Relaxed structures from a DFT study of S on C's site next to interstitial C in C (Fd-3m)

They can include metastable forms and reference structures, such as a clean host or a free molecule. Learned potentials proposed many of the starting structures, and made any amorphous part.

A periodic cell (C256S, charge +2), relaxed in HSE06:
257
Lattice="-7.0907 7.0907 7.0907 7.0907 -7.0907 7.0907 7.0907 7.0907 -7.0907" pbc="T T T"
C 7.088 5.313 -5.312
C 5.318 7.071 -5.305
C 6.203 4.429 -4.426
C 9.716 4.464 -4.435
C 4.432 6.196 -4.422
C 7.963 6.215 -4.432
C 6.198 7.978 -4.433
C 3.551 3.545 -3.54
C 7.087 3.546 -3.541
C 5.318 5.315 -3.539
C 3.55 7.094 -3.544
C 2.674 2.656 -2.655
C 6.203 2.658 -2.656
C 4.435 4.432 -2.655
C 7.968 4.438 -2.659
C 2.669 6.216 -2.656
C 6.201 6.208 -2.658
C 4.433 7.981 -2.66
C 2.664 9.752 -2.662
C 9.734 2.654 -2.646
C 7.087 1.77 -1.771
C 1.795 3.549 -1.762
C 5.319 3.544 -1.772
C 8.854 3.55 -1.77
C 3.551 5.323 -1.771
C 7.085 5.322 -1.772
C 1.785 7.111 -1.775
C 5.316 7.094 -1.773
C 3.549 8.868 -1.774
C 1.778 10.634 -1.774
C 6.202 0.884 -0.885
C 11.486 2.466 -0.859
C 0.933 2.646 -0.863
C 4.436 2.659 -0.887
C 7.971 2.656 -0.884
C 2.67 4.437 -0.882
C 6.203 4.429 -0.89
C 0.905 6.239 -0.884
C 4.433 6.206 -0.887
C 2.664 7.988 -0.888
C 0.887 9.755 -0.888
C 0.902 13.272 -0.884
C 3.553 0.001 0
C 7.085 -0.004 0.004
C 12.419 1.702 0.032
C 1.798 1.768 0.021
C 5.319 1.777 -0.003
C 8.845 1.761 0.008
C 3.55 3.545 0.001
C 7.089 3.545 -0.002
C 1.773 5.324 -0.005
C 5.318 5.309 -0.009
C 0.003 7.112 0.003
C 3.543 7.092 -0.003
C 7.087 7.09 -0.003
C 1.769 8.87 -0.004
C 0 10.635 0.002
C 1.779 12.4 0.003
C 0.016 14.148 0.015
C 2.656 -0.879 0.884
C 6.2 -0.883 0.891
C 11.52 0.847 0.909
C 0.891 0.882 0.891
C 4.433 0.898 0.881
C 7.968 0.884 0.895
C 2.668 2.661 0.893
C 6.205 2.661 0.884
C 9.756 2.651 0.874
C 0.875 4.436 0.873
C 4.433 4.427 0.883
C 7.98 4.428 0.881
C -0.886 6.239 0.902
C 2.657 6.205 0.886
C 6.204 6.184 0.869
C 0.886 7.987 0.889
C 4.431 7.975 0.88
C -0.886 9.753 0.89
C 2.645 9.758 0.877
C 0.883 11.522 0.887
C -0.885 13.277 0.897
C 5.311 7.053 1.744
C 3.538 -1.753 1.769
C 7.092 -1.77 1.785
C 10.636 -1.781 1.782
C 1.77 0.005 1.775
C 5.318 0.023 1.762
C 8.862 -0.001 1.777
C -0.002 1.772 1.767
C 3.548 1.781 1.774
C 7.089 1.779 1.771
C 10.64 1.766 1.77
C 1.764 3.544 1.764
C 5.318 3.545 1.77
C 8.871 3.544 1.763
C -0.006 5.323 1.768
C 3.539 5.307 1.766
C 7.094 5.308 1.767
C -1.773 7.108 1.782
C 1.767 7.09 1.771
C -0.002 8.868 1.777
C 3.521 8.864 1.755
C -1.773 10.634 1.78
C 1.761 10.643 1.773
C 4.421 -0.84 2.636
C 6.241 7.889 2.586
C 6.197 -2.651 2.684
C 9.755 -2.66 2.666
C 7.98 -0.879 2.666
C 2.652 0.903 2.655
C 6.204 0.904 2.655
C 9.751 0.887 2.659
C 0.878 2.662 2.653
C 4.431 2.664 2.658
C 7.983 2.66 2.653
C -0.888 4.431 2.653
C 2.648 4.426 2.653
C 6.207 4.424 2.655
C -2.653 6.203 2.655
C 0.88 6.202 2.658
C 4.426 6.177 2.651
C 7.991 6.184 2.654
C -0.888 7.984 2.665
C 2.647 7.972 2.662
C -2.656 9.751 2.665
C 0.881 9.753 2.663
C 1.747 -1.747 3.547
C 5.318 -1.682 3.515
C -0.01 0.009 3.545
C 3.53 0.033 3.541
C 7.099 0.03 3.539
C -1.775 1.775 3.542
C 1.762 1.783 3.542
C 5.317 1.785 3.544
C 8.87 1.779 3.542
C -3.54 3.543 3.54
C -0.008 3.543 3.541
C 3.538 3.544 3.542
C 7.096 3.544 3.541
C -1.772 5.315 3.541
C 1.755 5.301 3.542
C 5.317 5.301 3.542
C 3.508 7.032 3.536
C -3.534 7.082 3.544
C -0.006 7.089 3.545
C 7.115 7.053 3.549
C -1.771 8.865 3.55
C 1.763 8.861 3.549
C 3.502 -3.48 3.553
C 7.164 -3.533 3.569
C 8.88 -1.757 3.55
C 8.011 -2.629 4.448
C 4.318 -2.436 4.396
C 2.607 -0.822 4.428
C 6.215 -0.829 4.422
C 0.867 0.906 4.431
C 4.425 0.91 4.429
C 7.985 0.904 4.43
C -0.893 2.661 4.429
C 2.65 2.665 4.43
C 6.206 2.664 4.429
C -2.653 4.426 4.429
C 0.873 4.423 4.43
C 4.426 4.422 4.431
C 7.984 4.423 4.428
C -4.405 6.179 4.43
C -0.889 6.201 4.431
C 2.628 6.168 4.435
C 6.208 6.175 4.432
C -2.653 7.974 4.432
C 0.876 7.969 4.436
C 4.316 7.826 4.519
C 5.245 -4.276 5.05
C 5.25 -2.993 5.274
C 3.465 -1.654 5.324
C 7.126 -1.698 5.305
C 1.742 0.037 5.318
C 5.314 0.037 5.319
C -0.011 1.782 5.317
C 3.538 1.786 5.318
C 7.094 1.784 5.316
C -1.774 3.544 5.317
C 1.763 3.544 5.319
C 5.317 3.543 5.318
C -3.531 5.306 5.316
C -0.012 5.308 5.319
C 3.535 5.298 5.323
C 7.099 5.301 5.321
C -5.273 7.045 5.32
C 5.322 7.029 5.349
C -1.771 7.089 5.317
C 1.739 7.058 5.324
C -3.536 8.86 5.32
C 3.45 8.762 5.361
C 2.653 -2.643 6.19
C 6.217 -2.52 6.218
C 0.88 -0.879 6.201
C 4.41 -0.826 6.215
C -0.889 0.889 6.204
C 2.647 0.907 6.205
C 6.206 0.906 6.207
C -2.659 2.661 6.203
C 0.878 2.663 6.206
C 4.429 2.664 6.206
C -4.426 4.428 6.203
C -0.893 4.429 6.205
C 2.65 4.422 6.21
C 6.205 4.423 6.207
C -2.655 6.205 6.202
C 0.866 6.185 6.21
C 4.424 6.167 6.228
C 2.597 7.921 6.233
C 6.238 7.924 6.227
C -4.415 7.968 6.207
C 3.564 -3.547 7.06
C 7.071 -3.547 7.061
C 1.77 -1.768 7.09
C 5.308 -1.698 7.119
C 3.534 0.033 7.1
C -1.775 1.774 7.09
C 1.769 1.782 7.091
C 5.317 1.784 7.094
C -3.545 3.548 7.088
C -0.005 3.548 7.093
C 3.544 3.543 7.095
C -1.773 5.326 7.087
C 1.764 5.308 7.098
C 5.318 5.298 7.104
C 3.532 7.06 7.108
C 6.195 -4.437 7.965
C 4.443 -2.654 7.963
C 2.66 -0.882 7.974
C 0.893 0.885 7.971
C 4.431 0.903 7.984
C -0.89 2.661 7.976
C 2.662 2.66 7.979
C 0.882 4.426 7.986
C 4.43 4.422 7.987
C -2.664 4.455 7.966
C 2.651 6.188 7.99
C -1.773 3.58 8.845
C 5.318 -3.546 8.853
C 3.547 -1.773 8.855
C 1.777 -0.002 8.864
C 0.01 1.771 8.854
C 3.55 1.777 8.868
C 1.783 3.544 8.864
C 4.432 -4.433 9.743
C 2.667 -2.666 9.742
C 2.674 0.879 9.747
C 0.916 2.653 9.75
C -2.744 2.767 9.674
C 1.786 -1.787 10.633
C 1.802 1.755 10.639
S -1.799 1.824 10.729
C 0.965 0.817 11.53
C -0.54 2.52 11.575
C 0.162 1.66 12.464

A periodic cell (C256S, charge +1, net moment 1 μB), relaxed in r2SCAN:
257
Lattice="-7.1201 7.1201 7.1201 7.1201 -7.1201 7.1201 7.1201 7.1201 -7.1201" pbc="T T T"
C 8.002 6.228 -4.456
C 6.227 8.002 -4.456
C 6.222 4.438 -4.439
C 7.121 3.559 -3.556
C 5.338 5.338 -3.554
C 8.893 5.342 -3.566
C 3.558 7.122 -3.556
C 7.112 7.113 -3.565
C 5.342 8.893 -3.566
C 3.563 3.564 -3.542
C 2.694 2.695 -2.655
C 6.238 2.67 -2.664
C 9.788 2.682 -2.675
C 4.455 4.456 -2.662
C 8.008 4.451 -2.671
C 2.67 6.238 -2.664
C 6.226 6.227 -2.67
C 4.45 8.009 -2.671
C 2.681 9.788 -2.675
C 3.598 1.807 -1.769
C 7.128 1.779 -1.778
C 10.69 1.801 -1.789
C 1.807 3.599 -1.769
C 5.352 3.568 -1.774
C 8.901 3.563 -1.783
C 7.118 5.338 -1.78
C 3.567 5.352 -1.774
C 1.778 7.128 -1.778
C 5.338 7.119 -1.78
C 3.563 8.901 -1.783
C 1.8 10.69 -1.789
C 2.74 0.937 -0.868
C 6.239 0.892 -0.887
C 0.937 2.741 -0.868
C 4.472 2.687 -0.884
C 8.017 2.665 -0.894
C 2.686 4.472 -0.884
C 6.236 4.451 -0.888
C 0.891 6.239 -0.887
C 4.451 6.236 -0.888
C 8.004 6.222 -0.892
C 2.665 8.018 -0.894
C 6.222 8.004 -0.892
C 3.587 0.012 0.01
C 7.123 0.002 0.002
C 1.803 1.803 0.008
C 5.351 1.783 0.003
C 8.911 1.774 -0.005
C 0.011 3.587 0.01
C 3.569 3.57 0.005
C 7.126 3.553 -0.004
C 5.341 5.341 0.003
C 8.901 5.335 -0.005
C 1.782 5.351 0.003
C 0.001 7.123 0.002
C 3.552 7.126 -0.004
C 7.113 7.114 -0.001
C 1.773 8.911 -0.005
C 5.334 8.901 -0.005
C 2.68 -0.882 0.89
C 6.232 -0.884 0.891
C 9.762 -0.904 0.915
C 0.892 0.893 0.883
C 4.464 0.893 0.898
C 8.014 0.889 0.891
C 11.581 0.873 0.872
C -0.883 2.681 0.89
C 2.679 2.679 0.9
C 6.236 2.667 0.891
C 9.8 2.662 0.881
C 8.014 4.434 0.878
C 0.892 4.464 0.898
C 4.452 4.452 0.895
C -0.885 6.233 0.891
C 2.666 6.237 0.891
C 6.229 6.23 0.889
C 0.889 8.015 0.891
C 4.434 8.015 0.878
C -0.904 9.763 0.915
C 2.662 9.8 0.881
C 0.872 11.581 0.872
C 3.561 -1.771 1.776
C 7.115 -1.772 1.783
C 10.634 -1.802 1.833
C 1.777 -0.002 1.774
C 5.345 0.005 1.784
C 8.891 -0.002 1.79
C 12.454 -0.011 1.776
C -0.003 1.777 1.774
C 3.561 1.775 1.782
C 7.124 1.782 1.783
C 10.688 1.772 1.768
C 5.335 3.546 1.777
C -1.771 3.562 1.776
C 1.775 3.562 1.782
C 8.913 3.553 1.771
C 0.004 5.346 1.784
C 3.546 5.336 1.777
C 7.125 5.32 1.765
C -1.773 7.115 1.783
C 1.782 7.125 1.783
C 5.32 7.125 1.765
C -0.003 8.891 1.79
C 3.552 8.913 1.771
C -1.803 10.635 1.833
C 1.771 10.689 1.768
C -0.011 12.455 1.776
C 2.66 -2.657 2.661
C 6.228 -2.651 2.664
C 9.763 -2.673 2.704
C 4.45 -0.885 2.669
C 8.003 -0.884 2.679
C 11.558 -0.898 2.681
C 2.663 0.884 2.667
C 6.232 0.892 2.675
C 9.792 0.888 2.668
C -2.658 2.66 2.661
C 0.884 2.664 2.667
C 4.441 2.656 2.671
C 8.014 2.672 2.673
C 2.656 4.442 2.671
C 6.225 4.441 2.678
C -0.885 4.45 2.669
C -2.652 6.228 2.664
C 0.892 6.232 2.675
C 4.441 6.226 2.678
C -0.885 8.004 2.678
C 2.672 8.015 2.673
C -2.673 9.764 2.704
C 0.888 9.793 2.668
C 3.55 -3.538 3.548
C -3.538 3.551 3.548
C 5.241 5.242 3.505
C 7.126 -3.529 3.556
C 5.338 -1.769 3.558
C 8.89 -1.771 3.577
C 3.554 -0.003 3.557
C 7.118 0.006 3.565
C 1.762 1.762 3.557
C 5.336 1.777 3.563
C 8.903 1.782 3.56
C 3.517 3.517 3.554
C -0.004 3.555 3.557
C 7.125 3.575 3.571
C -1.77 5.339 3.558
C 1.776 5.336 3.563
C -3.53 7.127 3.556
C 0.005 7.118 3.565
C 3.575 7.126 3.571
C -1.772 8.891 3.577
C 1.782 8.904 3.56
S 6.985 6.986 3.801
C 6.25 -4.393 4.434
C 4.447 -2.656 4.444
C 2.663 -0.893 4.447
C 0.876 0.876 4.447
C -0.893 2.663 4.447
C -2.657 4.448 4.444
C 4.376 4.377 4.446
C 8.118 4.467 4.38
C -4.394 6.251 4.434
C 4.466 8.119 4.38
C 8.014 -2.648 4.459
C 6.228 -0.883 4.452
C 4.44 0.881 4.452
C 8.009 0.895 4.451
C 2.635 2.636 4.451
C 6.218 2.667 4.47
C 0.881 4.44 4.452
C -0.883 6.229 4.452
C 2.666 6.219 4.47
C -2.648 8.015 4.459
C 0.894 8.009 4.451
C 7.491 5.618 5.043
C 5.617 7.491 5.043
C 5.345 -3.537 5.335
C 3.558 -1.777 5.336
C 7.121 -1.767 5.344
C 1.765 -0.014 5.339
C 5.336 -0.001 5.341
C 3.52 1.741 5.345
C -0.014 1.766 5.339
C 7.115 1.781 5.343
C 1.74 3.521 5.345
C -1.777 3.558 5.336
C -3.538 5.345 5.335
C -0.001 5.337 5.341
C -1.768 7.121 5.344
C 1.781 7.115 5.343
C 7.203 -5.219 5.372
C 5.238 3.464 5.364
C 3.463 5.238 5.364
C -5.219 7.204 5.372
C 6.283 5.361 5.538
C 5.36 6.283 5.539
C 6.314 -6.099 6.205
C 4.456 -4.435 6.223
C 2.672 -2.67 6.225
C 6.236 -2.654 6.23
C 4.45 -0.891 6.227
C 2.647 0.865 6.231
C 6.225 0.886 6.235
C 0.864 2.647 6.231
C 4.385 2.603 6.247
C -2.67 2.672 6.225
C 7.996 2.683 6.22
C 2.603 4.385 6.247
C -4.435 4.456 6.223
C -0.891 4.45 6.227
C -2.654 6.237 6.23
C 0.886 6.225 6.235
C -6.1 6.315 6.205
C 2.682 7.997 6.22
C 6.011 4.302 6.385
C 4.302 6.011 6.385
C 5.352 -5.319 7.107
C 3.566 -3.556 7.114
C 5.348 -1.775 7.116
C 3.557 -0.01 7.118
C 1.758 1.759 7.125
C 5.323 1.755 7.132
C 7.089 3.542 7.132
C -3.557 3.567 7.114
C -0.011 3.557 7.118
C -1.776 5.348 7.116
C 1.755 5.323 7.132
C -5.319 5.352 7.107
C 3.541 7.089 7.132
C 3.505 3.505 7.155
C 5.185 5.186 7.305
C 4.466 -2.668 7.997
C 2.681 -0.898 7.999
C 0.88 0.88 8.008
C 4.445 0.874 8.019
C 2.638 2.639 8.028
C -0.898 2.681 7.999
C 0.874 4.445 8.019
C -2.669 4.467 7.997
C 6.193 6.194 8.015
C 4.362 4.362 8.135
C 3.588 -1.784 8.88
C 1.788 0 8.89
C -0.001 1.789 8.89
C 3.554 1.764 8.913
C -1.785 3.589 8.88
C 1.764 3.555 8.913
C 0.962 -0.954 9.726
C -0.954 0.963 9.726
C 2.726 -2.684 9.753
C 2.678 0.886 9.796
C -2.685 2.726 9.753
C 0.885 2.679 9.796
C 1.877 -1.799 10.611
C -1.8 1.878 10.611
C 1.807 1.807 10.681
C 1.001 1.001 11.657
C 0.007 0.007 14.199

A periodic cell (C256S, charge +1, net moment 1 μB), relaxed in HSE06:
257
Lattice="-7.0907 7.0907 7.0907 7.0907 -7.0907 7.0907 7.0907 7.0907 -7.0907" pbc="T T T"
C 7.969 6.202 -4.439
C 6.202 7.969 -4.439
C 8.856 5.321 -3.553
C 7.083 7.084 -3.552
C 5.32 8.857 -3.553
C 3.549 3.55 -3.529
C 7.092 3.545 -3.543
C 5.316 5.317 -3.541
C 3.544 7.093 -3.543
C 6.212 2.66 -2.654
C 9.748 2.671 -2.665
C 4.437 4.438 -2.652
C 7.976 4.433 -2.662
C 2.659 6.213 -2.654
C 6.201 6.202 -2.66
C 4.432 7.976 -2.662
C 2.67 9.749 -2.665
C 2.683 2.683 -2.646
C 3.583 1.8 -1.764
C 7.098 1.772 -1.772
C 10.646 1.793 -1.783
C 8.864 3.549 -1.777
C 1.8 3.584 -1.764
C 5.33 3.554 -1.768
C 3.553 5.331 -1.768
C 7.089 5.316 -1.774
C 1.771 7.099 -1.772
C 5.316 7.09 -1.774
C 3.548 8.865 -1.777
C 1.792 10.647 -1.783
C 2.729 0.934 -0.865
C 6.213 0.889 -0.885
C 0.934 2.73 -0.865
C 4.454 2.676 -0.881
C 7.984 2.655 -0.891
C 6.21 4.434 -0.886
C 2.675 4.454 -0.881
C 0.888 6.214 -0.885
C 4.433 6.211 -0.886
C 7.971 6.197 -0.889
C 2.654 7.985 -0.891
C 6.196 7.972 -0.889
C 3.572 0.012 0.009
C 7.093 0.002 0.001
C 1.795 1.796 0.007
C 5.329 1.776 0.002
C 8.874 1.767 -0.007
C 7.096 3.539 -0.005
C 0.011 3.573 0.009
C 3.554 3.555 0.004
C 1.775 5.33 0.002
C 5.319 5.32 0.002
C 8.864 5.313 -0.006
C 0.002 7.094 0.001
C 3.538 7.097 -0.005
C 7.084 7.085 -0.002
C 1.766 8.875 -0.007
C 5.313 8.865 -0.006
C 2.669 -0.878 0.884
C 6.207 -0.88 0.886
C 9.722 -0.899 0.91
C 0.888 0.889 0.878
C 4.445 0.89 0.893
C 7.981 0.887 0.886
C 11.532 0.87 0.867
C -0.879 2.67 0.884
C 2.668 2.669 0.896
C 6.211 2.656 0.886
C 9.759 2.652 0.876
C 0.889 4.446 0.893
C 4.434 4.435 0.891
C 7.981 4.417 0.874
C -0.881 6.207 0.886
C 2.656 6.212 0.886
C 6.203 6.204 0.885
C 0.886 7.982 0.886
C 4.416 7.982 0.874
C -0.9 9.723 0.91
C 2.652 9.76 0.876
C 0.869 11.533 0.867
C 3.547 -1.763 1.767
C 7.086 -1.764 1.774
C 10.591 -1.793 1.823
C 1.769 -0.002 1.765
C 5.324 0.005 1.776
C 8.854 -0.001 1.781
C 12.403 -0.01 1.767
C -0.003 1.77 1.765
C 3.547 1.768 1.773
C 7.095 1.775 1.774
C 10.644 1.765 1.76
C -1.764 3.548 1.767
C 1.768 3.548 1.773
C 5.314 3.533 1.77
C 8.876 3.539 1.762
C 0.004 5.324 1.776
C 3.532 5.315 1.77
C 7.094 5.299 1.757
C -1.765 7.087 1.774
C 1.775 7.096 1.774
C 5.298 7.095 1.757
C -0.002 8.855 1.781
C 3.538 8.877 1.762
C -1.794 10.592 1.823
C 1.764 10.645 1.76
C -0.011 12.404 1.767
C 2.649 -2.646 2.649
C -2.647 2.65 2.649
C 9.723 -2.662 2.691
C 6.202 -2.64 2.652
C 4.431 -0.881 2.657
C 7.97 -0.88 2.666
C 11.511 -0.893 2.668
C 2.652 0.881 2.655
C 6.206 0.889 2.663
C 9.752 0.885 2.656
C 4.423 2.647 2.66
C 0.88 2.653 2.655
C 7.981 2.662 2.66
C -0.881 4.432 2.657
C 2.646 4.424 2.66
C 6.201 4.423 2.666
C -2.641 6.203 2.652
C 0.888 6.207 2.663
C 4.422 6.202 2.666
C -0.881 7.971 2.666
C 2.661 7.982 2.66
C -2.662 9.724 2.691
C 0.885 9.753 2.656
C -0.894 11.512 2.668
C 3.536 -3.523 3.533
C 7.097 -3.515 3.54
C 5.317 -1.762 3.543
C 3.54 -0.003 3.541
C 7.088 0.006 3.549
C 1.754 1.755 3.54
C 5.314 1.77 3.548
C 8.867 1.776 3.544
C -3.524 3.537 3.533
C -0.004 3.541 3.541
C 3.503 3.504 3.539
C 5.224 5.224 3.495
C -1.763 5.317 3.543
C 1.769 5.315 3.548
C -3.516 7.098 3.54
C 0.005 7.089 3.549
C 1.775 8.868 3.544
C 8.854 -1.763 3.561
C 7.097 3.56 3.555
C 3.56 7.098 3.555
C -1.764 8.855 3.561
S 6.957 6.958 3.787
C 6.224 -4.377 4.415
C 4.429 -2.645 4.425
C 7.981 -2.637 4.439
C 2.652 -0.888 4.427
C 6.203 -0.879 4.432
C 0.872 0.873 4.427
C 4.422 0.878 4.433
C 7.976 0.891 4.432
C 2.625 2.626 4.432
C -0.889 2.653 4.427
C 6.193 2.657 4.449
C -2.646 4.43 4.425
C 0.877 4.422 4.433
C 4.36 4.36 4.428
C 8.085 4.447 4.359
C -4.378 6.225 4.415
C -0.88 6.204 4.432
C 2.656 6.194 4.449
C -2.638 7.982 4.439
C 0.891 7.977 4.432
C 4.446 8.086 4.359
C 7.461 5.601 5.013
C 5.601 7.461 5.013
C 7.173 -5.197 5.347
C 5.323 -3.523 5.312
C 3.543 -1.769 5.313
C 7.092 -1.76 5.32
C 1.758 -0.013 5.315
C 5.315 0 5.317
C 3.506 1.734 5.322
C -0.014 1.759 5.315
C 7.086 1.774 5.32
C -1.77 3.544 5.313
C 1.733 3.507 5.322
C 5.217 3.45 5.34
C 3.45 5.218 5.34
C -3.524 5.324 5.312
C -0.001 5.315 5.317
C -1.761 7.093 5.32
C 1.774 7.086 5.32
C -5.198 7.174 5.347
C 6.255 5.337 5.51
C 5.336 6.256 5.51
C 6.288 -6.076 6.178
C 4.438 -4.417 6.196
C 2.661 -2.658 6.199
C 6.211 -2.643 6.203
C 4.432 -0.887 6.201
C 2.636 0.862 6.205
C 6.2 0.883 6.208
C 0.861 2.637 6.205
C 4.366 2.593 6.221
C -2.659 2.662 6.199
C 7.964 2.672 6.194
C -4.417 4.439 6.196
C -0.887 4.433 6.201
C 2.592 4.367 6.221
C -2.644 6.211 6.203
C 0.882 6.201 6.208
C -6.077 6.289 6.178
C 2.671 7.965 6.194
C 5.986 4.282 6.358
C 4.281 5.987 6.358
C 5.329 -5.298 7.076
C 3.552 -3.541 7.083
C 5.326 -1.767 7.085
C 3.542 -0.009 7.087
C 5.301 1.749 7.101
C 1.751 1.752 7.094
C -0.01 3.543 7.087
C 3.492 3.493 7.123
C 7.061 3.526 7.102
C -3.542 3.553 7.083
C -5.298 5.33 7.076
C -1.768 5.326 7.085
C 1.748 5.302 7.101
C 3.526 7.062 7.102
C 5.167 5.167 7.272
C 4.448 -2.657 7.963
C 2.669 -0.893 7.966
C 0.877 0.877 7.974
C 4.426 0.871 7.985
C 2.628 2.628 7.994
C -0.894 2.67 7.966
C -2.658 4.449 7.963
C 0.87 4.427 7.985
C 6.168 6.169 7.978
C 4.343 4.344 8.1
C 3.574 -1.776 8.842
C -1.777 3.575 8.842
C 1.781 0.001 8.853
C 0 1.782 8.853
C 3.54 1.758 8.874
C 1.757 3.541 8.874
C 2.715 -2.673 9.711
C 0.955 -0.948 9.687
C -0.949 0.956 9.687
C -2.674 2.716 9.711
C 2.667 0.883 9.754
C 0.882 2.668 9.754
C 1.869 -1.79 10.566
C 1.8 1.801 10.635
C -1.791 1.87 10.566
C 0.996 0.997 11.608
C 0.005 0.006 14.138
